Calculated properties

Formula; Symmetry; Case; Functional; Remark; Result
MoO₂Cl₂ adsorbed on hydroxylated m-HfO₂(-111), 2.3 terminal + 2.3 bridging OH nm⁻²; -; molecular adsorbate, areal density 0.76 nm⁻²; HSE06-D3//r2SCAN+rVV10; not checked against measurements; adsorption energy (negative if bound) -2.44 eV
gaseous InH3; -; name: indium trihydride; ωB97X-D3(BJ); -; zero-point energy 0.462 eV
amorphous SiO₂ with 4.1 Si-CH₃ groups/nm²; -; reaction MoCl5 → MoCl4* + Cl* (opening one of the surface's Si-O bonds), A = 1.45 nm², P = 10 Pa; transition-state theory on HSE06-D3(BJ)//r2SCAN+rVV10; "r2SCAN+rVV10 missed its lab check on sticking probabilities; may include the release of crowding strain; one patch of a glass that a learned potential made; the product can fall back, so it assumes a further step that takes 1 s; the slab may have a lower form; with estimated vibrations"; "log10 of the net turnover frequency in s⁻¹ at 150 °C, neglecting competing reactions -25.2; log10 of the net turnover frequency in s⁻¹ at 250 °C, neglecting competing reactions -22.8; log10 of the net turnover frequency in s⁻¹ at 350 °C, neglecting competing reactions -21.2; log10 of the net turnover frequency in s⁻¹ at 450 °C, neglecting competing reactions -20.0"
O_i in amorphous InGaZnO₄ with a low mass density of 4.75 g/cm³; -; charge 0, as a peroxide ion, with O bonded to Ga at 1.84 Å, and O bonded to Zn at 1.90 Å, In at 2.18 Å; DFT (r2SCAN); a learned potential made the glass; "r(O–O) 1.484 angstrom; harmonic wavenumber of the highest localised defect vibration (host immobilised) 904 cm⁻¹; mean atoms-in-molecules (AIM) charge of that oxygen -0.69 e"
Ti(NH)Br₂(a) → TiNBr₂(a) + H(a) on TiN(100)-N/Ti; -; -; RPBE//rev-vdW-DF2; this method puts whole depositions too far uphill; reaction energy for separately adsorbed reactants and products 0.69 eV
the Σ67 (337)[1-10] symmetric tilt grain boundary in diamond-cubic Ge; -; -; DFT (PBEsol); "not checked against measurements; a lower structure may exist; may depend on the cell's size"; grain boundary energy 0.483 J/m2
bare Ru(0001) surface; -; "reaction Ru(chd)(CO)3 → C9H7O3Ru* + H* (by C-H scission; Ru(chd)(CO)3 = tricarbonyl(1,3-cyclohexadiene)ruthenium) at a full inhibitor layer of butanethiol (bound by BuSH → C4H9S* + ½ H2; 5.7 per nm²), less one molecule per cell,, 1.57 nm² surface unit cell"; optB88-vdW//r2SCAN+rVV10; "not checked against measurements; an unconfirmed saddle"; "E_TS − E(separated reactants) 0.69 eV; E_a from the adsorbed state 1.34 eV; shift of the transition-state energy by the inhibitor, inhibited less uninhibited surface, each at its best site 2.83 eV"
β-Si3N4; P63/m; O on N's site next to P on Si's site, charge -1, spin 1/2, on the N site with 3 Si at a mean 1.73 Å, about C1 symmetry, nucleus: N with 2 Si at 1.64 to 1.65 Å, 2.45 Å from the atom with the most spin; hybrid DFT (HSE06); this charge is never the stable one; "smallest-magnitude principal value of the ¹⁴N hyperfine tensor 30.9 MHz; ¹⁴N principal hyperfine coupling constant (middle by magnitude) 30.9 MHz; largest-magnitude principal component of the nitrogen-14 hyperfine interaction 44.5 MHz; core polarisation term of the ¹⁴N isotropic HFCC -3.85 MHz"
4H-SiC; -; Cr_Si, polytype 4H, site Si(h), charge state 0, 2 unpaired e⁻, defect conc. 1E20/cm³; r2SCAN + T-matrix and Boltzmann transport; "this method missed its lab check; leaves out scattering by the defect's spin or reorientation"; "mode-averaged phonon-defect scattering rate at ν = 2 THz 0.13 ns⁻¹; mode-averaged phonon-defect scattering rate at ν = 3 THz 0.77 ns⁻¹; mode-averaged phonon-defect scattering rate at ν = 4 THz 3.3 ns⁻¹; mode-averaged phonon-defect scattering rate at ν = 6 THz 87 ns⁻¹; mode-averaged phonon-defect scattering rate at ν = 8 THz 120 ns⁻¹; mode-averaged phonon-defect scattering rate at ν = 12 THz 64 ns⁻¹"
the gas-phase ligand exchange Cu(dmap)2 + Si2H6 → CuH(dmap) + CH3N(CH3)CH2CH(CH3)OSiH2SiH3; -; dmap: 1-dimethylamino-2-propoxide; r2SCAN-D4//ωB97X-D3(BJ); "not checked against measurements; the saddle lies below the separated products"; enthalpy of activation at 298 K (doublet pathway, from separated reactants) 12.4 kJ/mol
free-standing Hf₀.₅Zr₀.₅O₂ slab (parent phase: polar orthorhombic Pca21, orientation: (111), cation layers: 5); -; polar axis: c, ordering: alternate Hf and Zr planes, adsorbates per 45 Å²: 2 OH⁻ on positive face, 2 H⁺ on negative face; r2SCAN on r2SCAN+rVV10 geometries; "not checked against measurements; it may have no barrier to the lower form; sensitive to the arrangement of H; only metastable"; vacuum level step across the film (positive-polarization side minus negative-polarization side) 0.28 eV
TiO₂ with a rutile-type crystal structure; -; (100) film strained 25% of the way to the lattice of IrO2, space group P42/mnm, the ideal rutile cell's axes; DFT-LDA; "not checked against measurements; functionals disagree on whether it's polar; undoped rutile TiO2 comes out much too soft"; ionic contribution to the polarization based on formal charges 0.0 μC/cm2
amorphous In-Ga-Zn oxide (In:Ga:Zn = 10:1:1); -; "H atom (of a hydroxyl; nearest O at 0.971 and 2.00 Å; its O has In at 2.19 Å (which has 6 O), In at 2.19 Å (7 O), In at 2.40 Å (6 O)) at interstitial H (charge -1; as a hydroxyl; nearest metals Ga at 2.4 Å, In at 2.4 Å, Zn at 2.6 Å, In at 2.8 Å and In at 3.1 Å)"; HSE06 on r2SCAN geometries; "such values missed their lab check, which had only other elements; a learned potential made the glass; metals trap two of the electrons, and in HSE06 such forms are almost never as stable as charge +1; includes a lasting rearrangement of the glass"; "²H QCC (C_Q) 0.275 MHz; asymmetry η_Q of the quadrupole coupling tensor 0.06"
decomposition of adsorbed CH₃OH to adsorbed CH₃ and adsorbed OH on Mo(110) with 10.7 preadsorbed F atoms per nm²; -; 1.12 nm² surface supercell; harmonic transition-state theory on RPBE//rev-vdW-DF2; "the layer has a lower arrangement that the search missed; counts from the reactant's rearranged layer; the top may be too high, as its layer is in a higher form than the reactant's; any barrier to entering the layer is left out"; base-10 logarithm of the reaction probability per incident gas molecule at 300 °C, if not blocked by the layer -13.4
bixbyite Sc₂O₃; -; vacancy-assisted diffusion of substitutional N on O sites, path: the lowest for long-range travel, charge +1; DFT (PBEsol); not checked against measurements; diffusion energy barrier 1.43 eV
splitting of the Si–O linkage of Si(NH₂)₂(OH)-OSiH₃ (a molecular model of silicon oxynitride) by the F⁻ anion in aqueous media; -; 3 additional explicit water molecules, 1 M etchant, associative mechanism; PBE0-D3(BJ)/SMD//B3LYP-D4; this method missed its lab check; "effective activation Gibbs energy at 25 °C (maximum rise above the lowest preceding minimum, reactants included) 66.5 kJ/mol; log10 of the Eyring rate constant per bond (s⁻¹) at 25 °C and 1 M etchant 1.1"
a-Al₂O₃ slab with 7.2 surface OH per nm²; -; "reaction [C6H6N]* + Mo(CO)6 → [C6H6N]Mo(CO)5* + CO at a full inhibitor layer of aniline (bound by aniline + OH* → C6H6N* + H2O; 4.5 per nm²), 1.11 nm² surface unit cell"; ωB97M-V//r2SCAN+rVV10; "not checked against measurements; from a constrained structure, not a true saddle; one patch of a glass that a learned potential made; the slab has a lower form"; "E_TS − E(separated reactants) 5.78 eV; E_a from the adsorbed state 6.18 eV"
polar orthorhombic (Pca21) ZrO2 with Ti on 12.5% of the cation sites; -; (111) film at +2% biaxial strain, one quasi-random Zr28Ti4O64 cell, single domain, axis 1 the long one and 3 along the polarization as counted from fluorite; DFT (PBEsol); not checked against measurements; effective d33 of a film clamped by its substrate, along the film normal -1.92 pm/V
Bi-doped InP (F-43m, 6.1×10²⁰ cm⁻³, 3.12% of P sites substituted); -; periodic impurity array (q = 0), undoped r2SCAN+rVV10 latt. params., w/o SOC; HSE06 on r2SCAN geometries; not checked against measurements; "valence band edge shift due to doping (lowest split component) -0.590 eV; spectral weight (SW) of the lowest of the levels split from the top of the valence band 11 %; valence band edge shift due to doping (second split component from the bottom) 0.125 eV; Bloch spectral weight of the second level of the split VBM in order of increasing energy 88 %"
Cl-for-Si substitution at the CSL interface of tetragonal MoSi₂(110) and TiN(111) (N-terminated); -; one solute per 0.71 nm² of interface, lattice-matched at 4:9 surface cells with a 0.1° twist, mismatch strain of 0.9% and 0.6% taken up by TiN; DFT (PBEsol); "the same calculation in r2SCAN missed its lab check; an idealized interface, with no sites tried inside the TiN; the fracture surfaces are metastable"; change in Griffith work of interfacial separation per solute atom (Rice-Wang, negative if embrittling), solute on the TiN fracture surface -0.15 eV
the reaction C2H4* → 2 CH2* on Al-terminated Al3Ti(110); -; -; harmonic transition-state theory on optB88-vdW//rev-vdW-DF2; the same calculation in rev-vdW-DF2 missed its lab check on barriers; "log10 of the forward rate constant in s⁻¹ at 200 °C 0.9; log10 of the forward rate constant in s⁻¹ at 300 °C 3.1; log10 of the forward rate constant in s⁻¹ at 400 °C 4.8; log10 of the site-normalized backward rate constant in s⁻¹ at unit coverages, 300 °C -0.9; log10 of the reactive sticking probability at 300 °C -9.5"
2×1-reconstructed Si(100) surface with each dimer atom capped by a single hydrogen atom; -; reaction Si-H* + GaEt3 → Si-GaEt2* + C2H6 (ligand exchange on a hydrogen-ended surface), 1.18 nm² surface cell; transition-state theory on rev-vdW-DF2//r2SCAN+rVV10; not checked against measurements; "log10 surface reaction rate constant (s⁻¹, from the adsorbed state, 100 °C) 0.9; log10 surface reaction rate constant (s⁻¹, from the adsorbed state, 200 °C) 3.4; log10 surface reaction rate constant (s⁻¹, from the adsorbed state, 300 °C) 5.0; log10 surface reaction rate constant (s⁻¹, from the adsorbed state, 400 °C) 6.2"
S-for-Si substitution at the CoSi₂(111)/3C-SiC(111) coincidence-lattice interface with Si/Si terminations; -; one solute per 1.10 nm² of interface, lattice-matched at 9:13 surface cells with a 13.9° twist, mismatch strain of 1.5% and 1.5% taken up by SiC; DFT (r2SCAN); "this method missed its lab check; an idealized interface, with no sites tried inside the SiC"; "change in Griffith work of interfacial separation per solute atom (Rice-Wang, negative if embrittling), solute on the CoSi₂ fracture surface -0.82 eV; solute effect on work of separation, ΔW_sep per unit area, solute on the CoSi₂ cleavage surface -0.12 J/m2"
clean AlAs(110); -; "reaction SiH4(g) → SiH3* + H* (dissociative adsorption; SiH3 goes to the As atom and H to the Al atom) at two bonded surface atoms (bare Al and bare As), 1.36 nm² cell"; r2SCAN+rVV10; not checked against measurements; "adsorption energy E_ads of the reactant (negative = exothermic) -0.45 eV; reaction energy ΔE (separated reactants → product) -0.75 eV"
gaseous MoO2Cl(OiPr); -; name: chloro(isopropoxo)dioxomolybdenum; PBE0-D3(BJ)//ωB97X-D3(BJ); not checked against measurements; "first vertical ionization energy 10.80 eV; E(neutral) − E(anion) with both at the neutral equilibrium geometry 0.91 eV; EA (adiabatic) 1.84 eV; VDE (anion) 2.56 eV"
SiF3I adsorbed on Si-terminated PtSi(011) (axes b < a < c); -; -; RPBE//rev-vdW-DF2; the same calculation in rev-vdW-DF2 missed its lab check; "adsorption energy E_ads (negative = bound) 0.18 eV; E_form using HF, SiH₄, HI and H₂ gases as references -3.80 eV"
gas-phase reaction SeH(OtBu) → SeH + OtBu; -; -; r2SCAN-D4//PBE0-D3(BJ); not checked against measurements; enthalpy of bond dissociation at 298 K 202.2 kJ/mol
Cl interstitial in amorphous In-Ga-Zn-O (In:Ga:Zn = 4:2:3); -; charge -1, as a chloride ion, with Cl bonded to Zn at 2.61 Å, In at 2.61 Å, In at 2.87 Å, In at 2.90 Å; DFT (r2SCAN); a learned potential made the glass; "harmonic wavenumber of the highest localised defect vibration (host immobilised) 297 cm⁻¹; Bader charge on that Cl atom -0.69 e"
polar orthorhombic (Pca21) HfO2 with uncompensated vacancies on 1.56% of the O sites; -; (111) film at +2% biaxial strain, Hf32O63 cell, single domain, axis 1 the long one and 3 along the polarization as counted from fluorite; DFT (PBEsol); not checked against measurements; effective d33 of a film clamped by its substrate, along the film normal -0.72 pm/V
dissociation of adsorbed CNH₂ into adsorbed NH₂ and adsorbed atomic carbon on the Si-terminated (111) surface of C54 TiSi₂; -; -; harmonic transition-state theory on r2SCAN+rVV10//rev-vdW-DF2; "the same calculation in rev-vdW-DF2 missed its lab check on barriers; the surface itself rearranges"; log10 of the site-normalized backward rate constant in s⁻¹ at unit coverages, 300 °C -1.6
dissociative (e,2e) reaction of gas-phase SCl₂ leading to neutral SCl and the Cl⁺ ion; -; -; B2GP-PLYP-D3(BJ)//ωB97X-D3(BJ); not checked against measurements; minimum energy thermochemically required for the reaction at 0 K 15.35 eV
isolated neutral Sr–Cs atom pair; -; putative electronic ground state; scalar-relativistic r2SCAN; -; "energy of the HOMO with the atoms 0.8 Å apart -2.76 eV; energy of the HOMO with the atoms 0.9 Å apart -2.69 eV; energy of the HOMO with the atoms 1 Å apart -2.71 eV; energy of the HOMO with the atoms 1.1 Å apart -2.86 eV; energy of the HOMO with the atoms 1.2 Å apart -2.63 eV; energy of the HOMO with the atoms 1.3 Å apart -2.85 eV"